DFT results

Cu$_{5}$V$_{12}$O$_{30}$ (C2/m, #12); r²SCAN; density: 4.40 g/cm³; energy above competing phases: 4 meV/atom; cohesive energy: 5.65 eV/atom; states at Fermi level: 0.21 per eV per atom
CsY$_{6}$Ni$_{3}$Si$_{3}$Cl$_{6}$ (P$\bar{6}$2m, #189); r2SCAN+rVV10; density: 3.77 g/cm³; energy above competing phases: -55 meV/atom; cohesive energy: 5.06 eV/atom; states at Fermi level: 0.27 per eV per atom
NaY$_{2}$CuSe$_{4}$ (Cmcm, #63); r²SCAN; density: 4.95 g/cm³; energy above competing phases: 6 meV/atom; cohesive energy: 4.62 eV/atom
Ba$_{2}$Mg$_{2}$As$_{2}$Se (R$\bar{3}$m, #166); r²SCAN; density: 4.41 g/cm³; energy above competing phases: 7 meV/atom; cohesive energy: 3.75 eV/atom
Zr$_{2}$Nb$_{3}$Si$_{4}$ (P2$_{1}$/c, #14); r²SCAN; density: 6.34 g/cm³; energy above competing phases: -87 meV/atom; cohesive energy: 6.41 eV/atom; states at Fermi level: 0.32 per eV per atom
MoB$_{2}$O$_{6}$ (P2$_{1}$, #4); r2SCAN+U+rVV10; density: 3.31 g/cm³; energy above competing phases: 86 meV/atom
LiCa$_{2}$IO$_{6}$ (R$\bar{3}$, #148); r²SCAN; density: 4.43 g/cm³; energy above competing phases: 22 meV/atom; cohesive energy: 4.40 eV/atom
La$_{5}$Sn$_{4}$ (Pnma, #62); r²SCAN; density: 6.40 g/cm³; energy above competing phases: -1 meV/atom; cohesive energy: 4.56 eV/atom; states at Fermi level: 0.32 per eV per atom
KTi3Sn2Sb3 (P6/mmm); r2SCAN+rVV10; density: 5.66 g/cm³; energy above competing phases: 81 meV/atom; cohesive energy: 3.85 eV/atom; states at Fermi level: 0.58 per eV per atom
ThRuAlH$_{2}$ (P6$_{3}$/mmc, #194); r²SCAN; density: 8.82 g/cm³; energy above competing phases: 67 meV/atom; cohesive energy: 4.66 eV/atom; states at Fermi level: 0.38 per eV per atom
Mo2Tc2O13 (Cmc21); r2SCAN+U+rVV10; density: 4.39 g/cm³; energy above competing phases: 35 meV/atom
Zn$_{3}$GaO$_{4}$ (I$\bar{4}$2m, #121); r²SCAN; density: 5.62 g/cm³; energy above competing phases: 131 meV/atom; cohesive energy: 3.86 eV/atom; states at Fermi level: 0.10 per eV per atom